DFT results

At the LC-ωPBE-D3(BJ)/SMD//B3LYP-D4 level, hydrolytic Si–N scission by the acid H$_3$O⁺(aq) in a Si(NH$_2$)$_2$F-N(SiH$_3$)$_2$ cluster representing silicon nitride (3 further explicit waters, etchant at 1 mol/L, associative path) (remark: this method missed its lab check; the change with temperature is unreliable; probably overstates the barrier, as another protonated group would leave first; ωB97M-V's Si-N barriers are far below those from measured etch rates) shows a common logarithm of the transition-state theory (TST) rate per bond per second in 1 molar etchant at 80 °C of 6.1 and a common logarithm of the transition-state theory (TST) rate per bond per second in 1 molar etchant at 160 °C of 6.6.

According to r²SCAN-D4//ωB97X-D3(BJ), the gas-phase dissociation pyrrolidine → C4H8N (SMILES [CH]1CCCN1) + H (remark: not checked against measurements) has a bond dissociation energy at 0 K of 3.58 eV.

According to hybrid DFT (HSE06), the $\mathrm{Au_{i}}$ defect in 4H-SiC (in its lowest form at each charge) (remark: not checked against measurements) has a CTL (+1/-1) referenced to the valence band edge, cell volume changed hydrostatically by -1.5% of 2.290 eV, a CTL (+1/-1) referenced to the valence band edge, cell volume changed hydrostatically by +1.5% of 2.217 eV, a CTL (+1/-1) referenced to the valence band edge, -2% in-plane biaxial strain on (001) of 2.162 eV, a CTL (+1/-1) referenced to the valence band edge, +2% in-plane biaxial strain on (001) of 2.146 eV, a (+1/-1) charge transition level above the VBM at -1% strain under uniaxial stress along [100], most favorable defect orientation of 2.184 eV and a (+1/-1) charge transition level above the VBM at +1% strain under uniaxial stress along [100], most favorable defect orientation of 2.214 eV.

At the B2GP-PLYP-D3(BJ)//ωB97X-D3(BJ) level, the ionizing electron–Pt(OH) collision yielding OH⁺ + Pt + 2e in the gas phase (remark: not checked against measurements; a ground state's spin is unsure) shows a thermodynamic threshold (T = 0 K) of 15.92 eV.

According to DFT (LDA), wz-Al$_{0.75}$Sc$_{0.25}$N with a cation-site Y concentration of 8.33% (stress-free, one quasi-random Al32Sc12Y4N48 cell, uniform polarization reversal through the layered hexagonal structure) (remark: the same calculation in r2SCAN+rVV10 missed its lab check; real films switch at far lower fields) has an intrinsic coercive field from the maximum slope of the switching path, forward of 12.5 MV/cm and an E$_c$,int from the path's maximum slope, backward direction of 11.2 MV/cm.

According to B2GP-PLYP-D3(BJ)//ωB97X-D3(BJ), gaseous c-C4H3F5 (name: 1,1,2,2,3-pentafluorocyclobutane) has a vertical IE of 11.86 eV and an adiabatic ionisation potential (AIP) of 10.49 eV.

According to DFT-PBEsol, wurtzite Al$_{0.75}$Sc$_{0.25}$N:Si with 12.5% cation-site substitution and 4.17% of cation sites vacant for charge compensation (stress-free, one quasi-random Al28Sc12Si6N48 cell) has an ε$_⊥$^S (static, E ⊥ c) of 10.08 and an ε$_{33}$^S (static) of 14.50.

At the hybrid DFT (HSE06) level, N_O in amorphous In-Ga-Zn-O (In:Ga:Zn = 1:4:1) (at an O site originally bonded to Ga at 1.81 Å, Ga at 1.93 Å, Ga at 1.94 Å) (remark: a learned potential made the glass; not checked against measurements, and a related check on crystals missed; the RPA puts such levels lower in energy; one site in one model; includes a lasting rearrangement of the glass) shows a charge-state transition level (-/+) under the CBM of 1.39 eV.

At the PBEsol on HSE06 geometries level, the ($\mathrm{V_{Zn}}$–$\mathrm{H_{i}}$) defect complex in wurtzite ZnO (space group P6$_3$mc) (charge 0, spin 1/2, about C1 symmetry, nucleus: Zn with 4 O at 1.94 to 2.00 Å, 2.0 Å from the atom with the most spin, the higher in isotropic coupling's size of 2 such) (remark: the isotropic part lacks core polarization) shows an isotropic hyperfine coupling constant of ⁶⁷Zn of -13.1 MHz and an axial component (A∥ − A$_{iso}$)/2 of the ⁶⁷Zn hyperfine tensor of -2.13 MHz.

At the LAK on r²SCAN geometries level, an O atom (bonded to 1 In and 2 Ga; 2.75 Å from the defect) at an O vacancy (charge 0; the missing O was bonded to 2 In and 1 Zn; nearest metals Zn at 1.7 Å, In at 1.8 Å, In at 2.3 Å, Ga at 3.2 Å and Ga at 3.2 Å) in InGaZnO$_4$ quenched into the amorphous state at 270 K ps⁻¹ (remark: such values missed their lab check; a learned potential made the glass; the sign means little, as η is near 1) shows a ¹⁷O quadrupole coupling C_Q (eQV_zz/h) of 4.16 MHz.

According to PBE0-D3(BJ)//ωB97X-D3(BJ), gaseous Si(NEt2) (name: (diethylamido)silicon) (remark: not checked against measurements; a ground state's spin is unsure; more diffuse functions might bind the anion more) has an adiabatic electron affinity of 0.24 eV and an anion vertical detachment energy of 0.30 eV.

At the HISS level, 5:1:6 amorphous In-Ga-Zn oxide (In:Ga:Zn atomic ratio) (remark: a learned potential made the glass; larger cells give narrower gaps) shows a calculated E$_g$ including tail states of 3.06 eV.

At the r²SCAN molecular dynamics level, one impact of a neutral 4 eV Xe atom on bare Pt(111) (incident at 45° from the normal, on a line that passes 0.44 Å from Pt at the top and 1.89 Å from Pt at the top, slab at 0 K, depths below the host's highest atom, negative above it) (remark: one trajectory, not a mean) shows a potential energy gain after 431.4 fs of 0.63 eV.

According to DD-PBE0 on HSE06 geometries, the $\mathrm{P_{Si}}$ defect in zircon-type HfSiO$_4$ (charge -2, spin 1/2, about C1 symmetry, nucleus: O with 1 P at 1.80 Å and 2 Hf at 2.03 to 2.08 Å, 1.8 Å from the atom with the most spin) (remark: this charge is never the stable one; the sign means little, as η is near 1) has an e²qQ/h for ¹⁷O of -2.97 MHz.

At the r²SCAN+rVV10 level, HF adsorbed on F-terminated Si(111), with one F on each top Si atom (coverage 0.87 per nm², intact) (remark: an idealized termination) shows a slab deformation energy of 0.14 eV, an adsorbate deformation energy of 0.00 eV, an E$_{int}$ between the deformed adsorbate and surface of -0.31 eV, a non-local dispersion part of the adsorption energy of -0.09 eV, a change in zero-point energy upon adsorption of 0.06 eV and a highest harmonic wavenumber of the adsorbate of 3892 cm⁻¹.

According to DFT (r2SCAN), a free-standing 0.87 nm thick (111) film of TiSi2 (space group Fddd) (with a the shortest axis and c the longest, 14 atomic layers, both faces Si-terminated and cut 0.28 Å above the next Si layer, 300 K, current along [1-10]) (remark: not checked against measurements; partly reconstructed from the ideal cut) has a G$_{ball}$/W (ΔE$_F$ = -0.2 eV) of 5.39 G₀/nm, a G$_{ball}$/W (ΔE$_F$ = -0.1 eV) of 4.94 G₀/nm, a G$_{ball}$/W (ΔE$_F$ = +0.1 eV) of 4.59 G₀/nm and a G$_{ball}$/W (ΔE$_F$ = +0.2 eV) of 4.01 G₀/nm.

At the PBE0-D3(BJ)/SMD//B3LYP-D4 with no outer waters level, the aqueous conversion of [Bi(C6H5N3)(OH)(H2O)6]²⁺ (distorted dodecahedral, singlet, ligand bound by 1 ring N, protonated at ring N) to [Bi(C6H4N3)(H2O)7]²⁺ (dodecahedral, singlet, ligand bound by 1 ring N) (balanced by liquid water; ligand, in any protonation state: benzotriazole) (remark: not checked against measurements) shows a standard Gibbs free energy change at 25 °C of 2.7 kJ/mol.

According to HSE06 + Boltzmann transport with a constant mean free path, Zr$_5$GeSb$_3$ (space group P6$_3$/mcm) (r2SCAN structure) (remark: the same calculation in r2SCAN missed its lab check) has a n$_H$(295 K) from the magnitude of the mean Hall coefficient of 0.459 ×10²² cm⁻³ and a Hall mobility per nanometre of carrier mean free path (T = 295 K) of 5.37 cm²/Vs.

At the DFT (r2SCAN) level, an O atom (bonded to 3 In and 1 Ga; 2.83 Å from the defect) at an O vacancy (charge +2; the missing O was bonded to 3 In and 1 Zn; nearest metals In at 2.4 Å, In at 2.4 Å, In at 2.5 Å, Zn at 2.5 Å and Zn at 3.2 Å) in amorphous oxide with a metal composition of In:Ga:Zn = 4:1:1 (remark: such values missed their lab check; a learned potential made the glass) shows a ¹⁷O quadrupole coupling C_Q (eQV_zz/h) of -2.73 MHz and a quadrupolar asymmetry parameter η$_Q$ of 0.77.

According to B3LYP-D4/C-PCM, the second transition state in the aqueous cleavage of the B-O bond of B(OH)2-OSi(OH)3 (a cluster model of borosilicate glass) by HF with acetic acid (3 further explicit waters, etchant at 1 mol/L, its parts already together, associative path; at this point: H transfer) has an internuclear distance of the scissile B–O bond to the leaving group of 1.444 Å and an imaginary-mode frequency ν$_i$ (magnitude) of 641 cm⁻¹.

At the r²SCAN+rVV10 level, wurtzite Al$_{0.67}$Sc$_{0.33}$N co-doped with Mg (4.17% of cation sites) and Hf (4.17% of cation sites) (stress-free, one quasi-random Al28Sc16Hf2Mg2N48 cell) shows an ECN of Mg of 4.0, an average bond length of Mg of 2.062 Å, an ECN of N of 3.8 and an average bond length of N of 1.961 Å.

According to ωB97M-V//PBE0-D3(BJ), the gas-phase reaction La(iPr)3 → LaH(iPr)2 + propene (remark: not checked against measurements) has a ΔrH(298 K) of 108.3 kJ/mol, a reaction free energy at 298 K and 1 bar of 55 kJ/mol, a reaction free energy at 500 K and 1 bar of 16 kJ/mol and a reaction free energy at 700 K and 1 bar of -22 kJ/mol.

According to rev-vdW-DF2, the elementary step *BOC(CF$_3$)(CHC(CF$_3$)(O)) → *hfac + *B over Ir(111) (hfac: hexafluoroacetylacetonate) (remark: this method missed its lab check; the barrier may be too low, as DFT didn't follow the whole path; a much lower path may exist) has a transition-state energy relative to the adsorbed reactant of 1.66 eV.

According to PBEsol + Boltzmann transport with a constant relaxation time, YRh$_2$B$_2$C (space group I4/mmm) (r2SCAN structure) (remark: the same calculation in r2SCAN missed its lab check on Hall coefficients for a constant mean free path) has a normal Hall coefficient at 295 K (low field along a, negative for n-type conduction) of 2.00 ×10⁻¹⁰ m³/C, a low-field ordinary Hall coefficient R$_H$ at 295 K for B ∥ c of 1.05 ×10⁻¹⁰ m³/C and an ordinary R$_H$ at 295 K (low-field limit, directional average, negative if electron-like) of 1.69 ×10⁻¹⁰ m³/C.